First-principles data

1. NbVW2 (P4/mmm): PBEsol density of states within about 0.2 eV of the Fermi level 0.707 states/eV per atom, mean Fermi velocity 6.211 10⁵ m/s, shear modulus (Hill average) 74.97 GPa, Young's modulus (Hill average) 204.7 GPa, elastic constant C11 392.8 GPa, elastic constant C12 180.6 GPa
2. tetragonal HfAu2In (P4/mmm): r2SCAN density of states within about 0.2 eV of the Fermi level 0.609 states/eV per atom, mean Fermi velocity 5.287 10⁵ m/s, Drude plasma energy (mean over directions) 5.796 eV, Drude plasma energy (in the basal plane) 5.933 eV, Drude plasma energy (along c) 5.511 eV, resistivity times mean free path, ρλ (mean over directions) 10.63 10⁻¹⁶ Ω m²
3. tetragonal CaTiPt2Al (I-4m2): PBEsol+SOC density of states within about 0.2 eV of the Fermi level 0.843 states/eV per atom
4. NbAl3 (P63/mmc): HSE06 density of states within about 0.2 eV of the Fermi level 0.367 states/eV per atom
5. orthorhombic TaRuNiCu (Pmmm): mBEEF density of states within about 0.2 eV of the Fermi level 0.230 states/eV per atom, mean Fermi velocity 3.844 10⁵ m/s
6. tetragonal Hf3NbC4 (P4/mmm), keeping the Hf3ZrC4 lattice: HSE06 density of states within about 0.2 eV of the Fermi level 0.214 states/eV per atom
7. CaScCo2Pb2 (P-3m1): PBEsol density of states within about 0.2 eV of the Fermi level 0.685 states/eV per atom, shear modulus (Hill average) 38.25 GPa, Young's modulus (Hill average) 96.88 GPa, elastic constant C11 154.7 GPa, elastic constant C12 55.04 GPa, elastic constant C13 37.18 GPa
8. orthorhombic Rh4Ni (Immm): PBEsol+SOC density of states within about 0.2 eV of the Fermi level 1.539 states/eV per atom